## C$_5$H$_{17}$N$_2$NaO$_{11}$P$_2$ (space group P$\bar{1}$)
r2SCAN+rVV10 results
C 2p PDOS per atom integrated over occupied states: 2.8
C 2p-band center vs. VBM (occupied states): -5.09 eV
P 3p PDOS per atom integrated over occupied states: 1.4
P 3p-band center vs. VBM (occupied states): -5.42 eV
O 2p PDOS per atom integrated over occupied states: 5.0
O 2p-band center vs. VBM (occupied states): -3.38 eV

## C$_{10}$H$_{16}$N$_4$Se$_3$ (space group P2$_1$)
r2SCAN+rVV10 results
C 2p PDOS per atom integrated over occupied states: 2.7
C 2p-band center vs. VBM (occupied states): -5.73 eV
H 1s PDOS per atom integrated over occupied states: 0.7
H 1s-band center vs. VBM (occupied states): -5.60 eV
N 2p PDOS per atom integrated over occupied states: 3.1
N 2p-band center vs. VBM (occupied states): -5.62 eV